DFT results

compound; symmetry; system; theory; result
Ho2HgO4; C2/m; -; DFT-r2SCAN; "highest phonon frequency 723 cm-1; highest longitudinal phonon frequency at gamma 723 cm-1; mean phonon frequency 290 cm-1; Debye temperature of the mean phonon frequency 557 K; widest phonon gap 11 cm-1; zero point energy 54.0 meV/atom"
CaAl2As2O7; R32; T/K = 600; DFT-r2SCAN; "lattice thermal conductivity 2.9 W/(m K); isotopically pure lattice thermal conductivity 2.9 W/(m K); lattice thermal conductivity in 100 nm grains 2.5 W/(m K); lattice thermal diffusivity 1.1 mm²/s; isochoric heat capacity 2.59 MJ/(m³ K); heat capacity weighted anharmonic linewidth percent of frequency 3.6"
WSeS; P-3m1; at 600 K; r2SCAN+rVV10; "median free path (heat carriers) 92 nm; median speed (heat carriers) 2.8 km/s; median lifetime (heat carriers) 24 ps"
ilmenite-type MnVO3; P-1; T/K = 300; r2SCAN+U; "frequency below which heat is carried in 100 nm grains (50%) 102 cm-1; frequency below which heat is carried in 100 nm grains (90%) 278 cm-1"